Computed values

Task: estimate the r²SCAN ΔSCF result for an N atom (bonded to 6 Ti at 2.10 to 2.15 Å; 3.0 Å from the defect's centre; 2.2 Å into the electrode from the electrode's other outer plane) at an N vacancy (4.3 Å into the electrode from the electrode's outer plane) in a stack of TiN(001)–amorphous Al2O3–TiN(001) junction with O added at an areal density of 5.2 nm⁻² (remark: atoms' shifts narrowly missed their lab check; one small model of the interface; the stack has a lower, rebuilt form).
Answer: core-level N 1s binding-energy shift (relative to the same atom without the defect) 0.10 eV

Task: estimate the LDA on r²SCAN+rVV10 geometries result for a substrate-free Hf0.5Zr0.5O2 film 6 cation layers thick, cut parallel to the (101) plane of the tetragonal P42/nmc crystal (indexed on a 3.6 × 3.6 × 5.2 Å cell, Hf and Zr in alternate planes, bare, doped with 1 Ca for Hf and 1 O vacancy per 45 Å² cell, dopants in the middle layers) (remark: not checked against measurements; the doped film is only metastable; includes a rearrangement of a face).
Answer: solution energy (taking up rock-salt CaO and giving off monoclinic HfO2) 0.045 eV per Ca and magnitude of the change on doping in the vacuum-level step 0.29 eV

Task: estimate the harmonic transition-state theory on rev-vdW-DF2 result for CH3NC(CH3)NCH2* + O* → CH3NC(CH3)NCH* + OH* on Cu(111) (remark: this method missed its lab check on barriers).
Answer: log10 of the forward rate constant in s⁻¹ (200 °C, per site at unit coverages) 6.1, log10 of the forward rate constant in s⁻¹ (300 °C, per site at unit coverages) 7.4, log10 of the forward rate constant in s⁻¹ (400 °C, per site at unit coverages) 8.3 and log10 of the backward rate constant in s⁻¹ (300 °C, per site at unit coverages) 6.4

Task: estimate the hybrid DFT (HSE06) result for a H interstitial complexed with a Mg dopant on a Hf site in ordered Hf0.5Zr0.5O2 (space group Pc, no. 7) (net spin 1 μB at charge +2 and 0 μB at charge +1, in a metastable form at charge +1).
Answer: mass-weighted displacement ΔQ between the charge states (+2/+1) 3.03 amu^½ Å and largest displacement of an atom between the charge states (+2/+1) 0.23 Å

Task: estimate the ωB97X-D3(BJ) result for the product complex of the gas-phase protolysis Pt(CH3)3Cp + HCOOH → Pt(HCOO)(CH3)3 + CpH (singlet).
Answer: entropy at 298 K and 1 bar relative to the separated reactants -185.3 J/(mol K) and total Hirshfeld charge on the first reactant's atoms 0.32 e

Q: What does LAK on r²SCAN geometries give for InGaZnO4:Se (R3m, 11.1% substitution on the Ga site, [Se] = 1.4×10²¹ cm⁻³) (crystal with Ga and Zn in separate layers, periodic array of neutral dopants, at the undoped r2SCAN lattice, site symmetry m, no spin-orbit coupling) (remark: not checked against measurements; another form is close in energy, and other methods may prefer it)?
A: The mean energy of the majority-spin Se p level in the conduction band (above the valence band edge) is 4.50 eV, the bottom of the majority-spin Se p level in the conduction band (above the valence band edge) is 4.30 eV, the top of the majority-spin Se p level in the conduction band (above the valence band edge) is 4.75 eV, the filling of the majority-spin Se p level in the conduction band is 0.0 % and the share on Se of the majority-spin Se p level in the conduction band is 35 %.

Q: What does HSE06-D3(BJ)//r²SCAN+rVV10 with a ωB97M-V cluster correction give for the etch step (*O)SiF3 + *Si-F → *O-*Si + SiF4(g) (SiF4 leaving, with a neighbour's F; once the site has reacted with 2 HF) on amorphous SiO2 with 4.1 F per nm² (at the Si that starts bonded to F at 1.56, F at 1.57, F at 1.57 and O at 1.60 Å, whose 1.60 Å bond breaks, 1.45 nm² cell) (remark: r2SCAN+rVV10 missed its lab check on barriers; one patch of a glass that a learned potential made; one site of one small amorphous model; the surface is metastable, as it has a lower form)?
A: The activation barrier is 3.41 eV and the reverse barrier (from the adsorbed products) is 1.28 eV.

Q: What does ωB97M-V//r²SCAN+rVV10 give for W(CO)6 on aminated m-HfO2(001) (3.8 bridging NH2 and 3.8 bridging OH per nm²) (coverage 0.95 per nm², intact) (remark: not checked against measurements; the surface is metastable, as it has a lower form; at best metastable, as a reacted form is lower in r2SCAN+rVV10)?
A: The adsorption energy (negative if bound) is -0.72 eV.

Q: What does DFT (r2SCAN) give for an O atom (bonded to 2 In and 2 Zn; 3.34 Å from the defect) at an O vacancy (charge +2; the missing O was bonded to 1 In and 3 Zn; nearest metals Zn at 2.1 Å, Zn at 2.1 Å, In at 2.5 Å, Zn at 2.8 Å and In at 3.3 Å) in amorphous InZnO_x (In/Zn = 1/3) (remark: such values missed their lab check; a learned potential made the glass)?
A: The quadrupole coupling C_Q of ¹⁷O is 3.90 MHz and the field-gradient asymmetry η is 0.78.

Q: What does HSE06//r²SCAN+rVV10 give for the reaction 1/2 Cl2(g) → Cl(surface) on Cl-covered InP(110) at a coverage of 10.9 Cl atoms/nm², starting from the clean surface (1.47 nm² cell) (remark: r2SCAN+rVV10 missed its lab check on metals; a rebuilt layer, which a real surface needn't reach)?
A: The mean reaction energy (from zero up to this coverage) is -1.50 eV and the mean reaction energy (from 8.2 per nm² up to this coverage) is -1.31 eV.

Q: What does r²SCAN+rVV10 give for Ni_6 on TiN(111):F, with F in all sites of the next N layer (lowest heaped or upright form) (remark: an idealized termination)?
A: The shortest Ni-Ni distance within the cluster is 2.26 Å, the shortest distance to a surface F atom is 2.15 Å, the net Bader charge on the cluster is 0.50 e, the net Hirshfeld spin moment on the cluster is 7.2 μB and the adhesion energy against the free cluster frozen in this shape (positive if bound) is 0.77 eV.

Task: estimate the PBEsol on HSE06 geometries result for a H interstitial complexed with a Mg dopant on a Ti site in tetragonal STO (charge 0, spin 1/2, about C1 symmetry, nucleus: Ti with 6 O at 1.85 to 2.08 Å, 2.02 Å from the atom with the most spin) (remark: this charge is never the stable one; some of the distortion may be the host's own).
Answer: isotropic ⁴⁷Ti hyperfine coupling a 2.41 MHz, axial ⁴⁷Ti hyperfine coupling b (A∥ = a + 2b) -0.12 MHz, quadrupole coupling eQVzz/h of ⁴⁷Ti 15.1 MHz and net spin on the atom (in its Voronoi cell) -0.023 electrons